Calculated properties

Calculations on the band of the Si-H stretch of SiH bonded to three Si (one mode per cell) at the reacting site before the step Si-H* + HfCl4 → Si-Cl* + HfHCl3 on H-terminated Si(100)-(2×1) (one H per dimer atom) (1.2 nm² cell) with r²SCAN+rVV10 yield a harmonic frequency of 2156 cm-1, a fundamental frequency in the Morse oscillator model of 2075 cm-1 and a harmonic frequency with H replaced by D of 1551 cm-1.
Calculations on C on Si's site next to Ti on Si's site in β-Si3N4 [P63/m] (charge -2, C1 symmetry, local vibrational mode: the 2nd highest of 2 found about its light atoms, in a phonon gap) with PBEsol at r²SCAN's lattice (remark: its lab check passed, but had no case like this; the ground state's spin is unsure; the defect has a further local mode, which wasn't calculated; further local modes may be missing; may lie within the host's longitudinal optical band) yield a harmonic vibrational frequency of 762 cm-1.
Calculations on the band of the bend of OH bonded to Si (mixed with the motion of the slab's own bonds; Si-O stretch of OH bonded to Si; 2 modes per cell) at the reacting site before the step O-H* + Hf(NEtMe)4 → O-Hf(NEtMe)3* + HNEtMe on hydroxylated (101) face of α-cristobalite SiO2 with 4.9 OH nm⁻² present as single silanols (1.6 nm² cell) with PBEsol (remark: such values missed their lab check in r2SCAN+rVV10) yield a harmonic vibrational frequency (intensity-weighted average) of 991 cm-1.
Calculations on Al on Ga's site next to Si on Ga's site in InGaZnO4 [P2/m] (Ga and Zn ordered in rows, charge +1, C1 but nearly Cs symmetry, local vibrational mode: the 3rd highest of 6) with RPBE at r²SCAN's lattice (remark: its lab check passed, but had no case like this) yield a harmonic vibrational frequency of 800 cm-1.
Calculations on the band of the symmetric Si-Cl stretch of Cl bonded to Si (mixed with the Si-Si stretch of SiH bonded to two Cl and Si; one mode per cell) at the reacting site after the step SiH2Cl2(g) → SiHCl2* + H* (at the two atoms of one dimer (bare Si and bare Si)) on clean Si0.25Ge0.75(001)-2×1 (2.5 nm² cell) with rev-vdW-DF2 (remark: the product may have lower forms) yield a harmonic frequency of 511 cm-1.
Calculations on the C_S defect in 2H-molybdenum disulfide (2H polytype, at the measured lattice, charge 0, C3v symmetry, local vibrational mode: the highest of 2, 2-fold degenerate) with r2SCAN yield a harmonic vibrational frequency of 622 cm-1, a wavenumber ν̃ in the harmonic approximation from the smaller displacement set of the XC functional comparison of 626 cm-1 and a harmonic frequency with ¹³C substituted for ¹²C at the defect C atom of 599 cm-1.
Calculations on the band of the antisymmetric W-O stretch of O bonded to three W (the higher in wavenumber of 2 such; 8 modes per cell) on W(110), with half a layer of O in threefold hollows (2×1) (1.1 nm² cell) with rev-vdW-DF2 (remark: such values missed their lab check in r2SCAN+rVV10) yield a harmonic vibrational frequency (intensity-weighted average) of 429 cm-1.
Calculations on the band of the O-H stretch of hydrogen-bonded OH bonded to two Hf (3 modes per cell) on hydroxylated monoclinic HfO2(-111) with terminal OH, bridging OH and H2O densities of 2.3, 2.3 and 2.3 nm⁻² respectively (1.3 nm² cell) with r²SCAN+rVV10 (remark: such values missed their lab check in r2SCAN+rVV10) yield a harmonic vibrational frequency (intensity-weighted average) of 3569 cm-1 and a harmonic frequency with H replaced by D of 2598 cm-1.
With r²SCAN+rVV10, we obtain for the band of the O-H stretch of hydrogen-bonded OH2 bonded to Al (the highest in wavenumber of 6 such; one mode per cell) on AlN(0001) with a full mixed monolayer on the first-layer Al atoms (75% OH, 25% H2O) (1.0 nm² cell) (remark: the slab has an unscreened polarization field; noisy force constants) a harmonic frequency of 3319 cm-1 and a harmonic frequency with H replaced by D of 2416 cm-1.
Calculations on the O_i defect in rutile tin dioxide [P42/mnm, no. 136] (charge 0, C2 symmetry, local vibrational mode: the only one, mainly a stretch of O-O) with r2SCAN (remark: its lab check passed, but had no case like this) yield a harmonic vibrational frequency of 920 cm-1, a harmonic frequency ω with the defect oxygen atom labeled as ¹⁸O instead of ¹⁶O of 894 cm-1 and a harmonic vibrational frequency with one ¹⁶O atom 1.49 Å from the defect's O replaced by ¹⁸O of 894 cm-1.
Calculations on the (H_i–Cl_O) defect complex in monoclinic zirconia [P21/c, no. 14] (charge 0, at a 3-fold site of O, C1 symmetry, local vibrational mode: the 2nd highest of 3) with r2SCAN yield a harmonic vibrational frequency of 1114 cm-1 and a vibrational wavenumber in the harmonic approximation using a cell with 72 sites and a single k point of 1124 cm-1.
Calculations on gaseous OsS2 (name: osmium disulfide) with ωB97X-D3(BJ) yield an ω_harm (mode 1 of 3, numbered by increasing wavenumber) of 144 cm-1, an ω_harm (mode 2 of 3, numbered by increasing wavenumber) of 581 cm-1 and an ω_harm (mode 3 of 3, numbered by increasing wavenumber) of 600 cm-1.
With rev-vdW-DF2, we obtain for the band of the antisymmetric deformation of CH3 bonded to Si (6 modes per cell) at the reacting site after the step C-H* + SiMe3(NMe2) → C-SiMe3* + HNMe2 on hydrogen-terminated diamond (111) surface with one H on each surface C (0.9 nm² cell) (remark: the product may have lower forms) a harmonic vibrational frequency (intensity-weighted average) of 1416 cm-1.
Calculations on the band of the symmetric N-H stretch of NH2 bonded to two Ru (one mode per cell) at the reacting site after the step NH3 → NH2* + H* (NH3 dissociates at a bond to H) on clean Ru(0001) (1.0 nm² cell) with rev-vdW-DF2 (remark: such values missed their lab check in r2SCAN+rVV10; the product may have lower forms) yield a harmonic frequency of 3298 cm-1.
With r²SCAN+rVV10, we obtain for the band of the rock of SiH3 bonded to C (mixed with the motion of the slab's own bonds; the higher in wavenumber of 2 such; one mode per cell) at the reacting site after the step SiH4(g) → SiH3* + H* (at two bonded surface atoms (bare Si and bare C)) on otherwise H-terminated 4H-SiC(11-20) (1.1 nm² cell) (remark: the product may have lower forms) a harmonic frequency of 656 cm-1 and a harmonic frequency with H replaced by D of 500 cm-1.
With r²SCAN+rVV10, we obtain for the band of the symmetric Ge-H stretch of GeH2 bonded to two Ge (2 modes per cell) at the reacting site before the step H* + H* → H2(g) (with both atoms from the first of two neighbouring top atoms that aren't dimerised (GeH-H and GeH-H); each site atom also has an outer H) on H-covered Ge(001)-2×1 (2.6 nm² cell) a harmonic vibrational frequency (intensity-weighted average) of 2068 cm-1, a fundamental frequency in the Morse oscillator model of 1989 cm-1 and a harmonic frequency with H replaced by D of 1470 cm-1.
Calculations on gaseous Nb(SH)⁺ (quartet, cation of: (sulfanyl)niobium) with ωB97X-D3(BJ) yield an ω_harm (mode 1 of 3, numbered by increasing wavenumber) of 441 cm-1, an ω_harm (mode 2 of 3, numbered by increasing wavenumber) of 497 cm-1 and an ω_harm (mode 3 of 3, numbered by increasing wavenumber) of 2672 cm-1.
Calculations on gaseous TiOF⁻ (triplet, anion of: fluorooxotitanium) with ωB97X-D3(BJ) (remark: a ground state's spin is unsure) yield an ω_harm (mode 1 of 3, numbered by increasing wavenumber) of 192 cm-1, an ω_harm (mode 2 of 3, numbered by increasing wavenumber) of 554 cm-1 and an ω_harm (mode 3 of 3, numbered by increasing wavenumber) of 959 cm-1.
With PBEsol at r²SCAN's lattice, we obtain for the (Ca_Al–C_Al) defect complex in alpha-alumina [R-3c, no. 167] (charge 0, C1 symmetry, local vibrational mode: the highest of 3, mainly a stretch of O-C) (remark: its lab check passed, but had no case like this) a harmonic vibrational frequency of 1569 cm-1.
With ωB97X-D3(BJ), we obtain for gaseous Ga(OH)⁺ (doublet, cation of: hydroxogallium) an ω_harm (mode 1 of 3, numbered by increasing wavenumber) of 631 cm-1, an ω_harm (mode 2 of 3, numbered by increasing wavenumber) of 818 cm-1 and an ω_harm (mode 3 of 3, numbered by increasing wavenumber) of 3759 cm-1.
Calculations on gaseous CaH2⁻ (doublet, anion of: calcium dihydride) with ωB97X-D3(BJ) yield an ω_harm (mode 1 of 3, numbered by increasing wavenumber) of 427 cm-1, an ω_harm (mode 2 of 3, numbered by increasing wavenumber) of 1091 cm-1 and an ω_harm (mode 3 of 3, numbered by increasing wavenumber) of 1130 cm-1.
Calculations on the (Si_Hf–C_O) defect complex in HfZrO4 (HZO) [Pc, no. 7] (polar orthorhombic phase, Hf and Zr in alternate (001) planes, charge +4, at a 4-fold site of O, C1 symmetry, local vibrational mode: the 2nd highest of 5, mainly a stretch of O-C) with RPBE at r²SCAN's lattice (remark: its lab check passed, but had no case like this) yield a harmonic vibrational frequency of 1383 cm-1.
With ωB97X-D3(BJ), we obtain for gaseous OsS3⁻ (doublet, anion of: osmium trisulfide) an ω_harm (mode 1 of 6, numbered by increasing wavenumber) of 99 cm-1, an ω_harm (mode 2 of 6, numbered by increasing wavenumber) of 105 cm-1, an ω_harm (mode 3 of 6, numbered by increasing wavenumber) of 168 cm-1, an ω_harm (mode 4 of 6, numbered by increasing wavenumber) of 475 cm-1, an ω_harm (mode 5 of 6, numbered by increasing wavenumber) of 537 cm-1 and an ω_harm (mode 6 of 6, numbered by increasing wavenumber) of 555 cm-1.
With RPBE at r²SCAN's lattice, we obtain for interstitial C in beta-Ga2O3 [C2/m] (charge +2, C1 symmetry, local vibrational mode: the 2nd highest of 3, mainly a stretch of O-C) (remark: its lab check passed, but had no case like this) a harmonic vibrational frequency of 1238 cm-1.